First-principles data

Compound  Space group  System  Method  Remark  Result  measured
IrPdPt2Si4  Pm  same cell size and shape as Pt2PdNiSi4  DFT (PBEsol)  -  electronic density of states near the Fermi level (within about 0.2 eV) 0.225 states/eV per atom  -
BiFeO3  R3c  -1.5% (0001) biaxial strain  DFT-LDA  not the ground state  electronic density of states near the Fermi level (within about 0.2 eV) 0.605 states/eV per atom; spin polarisation in the vicinity of the Fermi level -62.71 %; maximum atom-resolved spin moment 2.604 Bohr magnetons  unstrained BiFeO3 (perovskite, R3c): ordered moment 3.7 μB (for Fe, neutron diffraction)
TaNiAl2  I-4m2  -  SCAN  -  electronic density of states near the Fermi level (within about 0.2 eV) 0.755 states/eV per atom; mean carrier speed at the Fermi energy 3.404 10⁵ m/s  -
CuPt-ordered AsGa2Sb  -  -  DFT (PBE)  -  electronic density of states near the Fermi level (within about 0.2 eV) 0.032 states/eV per atom  -
Y2PdInPb4  P4/mmm  -  DFT (PBE)  -  electronic density of states near the Fermi level (within about 0.2 eV) 0.530 states/eV per atom  -
As3In5N2  R3m  ε_[0001] = +1.6%, uniaxial  DFT (PBEsol)  -  electronic density of states near the Fermi level (within about 0.2 eV) 0.164 states/eV per atom; energy difference ΔE with respect to the unstrained lattice 2.017 meV atom⁻¹; applied uniaxial stress (σ > 0 for tension) 1.698 GPa  -
TiNbAl6  P4/mmm  -  revTPSS  -  electronic density of states near the Fermi level (within about 0.2 eV) 0.294 states/eV per atom  -
MoVS3Se  P3m1  -2.4% biaxial strain in the (0001) plane  WC  -  electronic density of states near the Fermi level (within about 0.2 eV) 0.500 states/eV per atom; spin polarisation in the vicinity of the Fermi level -9.40 %; maximum atom-resolved spin moment 0.170 Bohr magnetons  -
CuKO3Y  Imm2  -  r2SCAN meta-GGA  -  electronic density of states near the Fermi level (within about 0.2 eV) 0.151 states/eV per atom  -
Co2AgCu2  R-3m  +2.4% biaxial strain in the (0001) plane, other dimensions held  DFT (PBE)  -  electronic density of states near the Fermi level (within about 0.2 eV) 0.615 states/eV per atom; spin polarisation in the vicinity of the Fermi level -49.82 %; maximum atom-resolved spin moment 1.731 Bohr magnetons; energy difference ΔE with respect to the unstrained lattice 14.94 meV atom⁻¹; average in-plane stress (tensile positive) 7.392 GPa  -
Pt2Si  P63/mmc  10 GPa  DFT (PBE)  -  electronic density of states near the Fermi level (within about 0.2 eV) 0.435 states/eV per atom  -
V2Co3Cu3  C2/m  -3% uniaxial strain along [001]  DFT (PBE)  -  electronic density of states near the Fermi level (within about 0.2 eV) 0.662 states/eV per atom; energy difference ΔE with respect to the unstrained lattice 4.234 meV atom⁻¹; applied uniaxial stress (σ > 0 for tension) -3.848 GPa  -
PbSr  Cmcm  -  DFT (PBEsol)  -  electronic density of states near the Fermi level (within about 0.2 eV) 0.446 states/eV per atom; mean carrier speed at the Fermi energy 4.469 10⁵ m/s  -
C2TaTi  R-3m  -  r2SCAN meta-GGA  -  electronic density of states near the Fermi level (within about 0.2 eV) 0.278 states/eV per atom; mean carrier speed at the Fermi energy 7.197 10⁵ m/s  -
AgAl  P-6m2  (0001)-plane biaxial strain: +2.4%, cell clamped out of plane  LDA+SOC  -  electronic density of states near the Fermi level (within about 0.2 eV) 0.270 states/eV per atom; mean carrier speed at the Fermi energy 9.652 10⁵ m/s  -
Ag2O4PbSi  P-3m1  4 GPa  DFT (PBEsol)  -  electronic density of states near the Fermi level (within about 0.2 eV) 0.221 states/eV per atom  -